Compound; Space group; System; Theory; Remark; on-site force constant of Ir along the softest direction [eV/Å²]; Intermediate principal value of the onsite force-constant tensor Φii of the iridium atom [eV/Å²]; on-site force constant of Ir along the stiffest direction [eV/Å²]
zinc-blende GaAs; F-43m; Ir on Ga's site, neutral; r²SCAN; "rough, as its electronic state depends on the k-points; rough, as its distortion may be an artifact of one k-point"; 14.5; 16.0; 17.1
ZnInGaO4; R3m; Ir on Zn's site, ordered model, charge +3; GGA-PBEsol; its small supercell probably lowers the symmetry; 35.1; 47.6; 47.7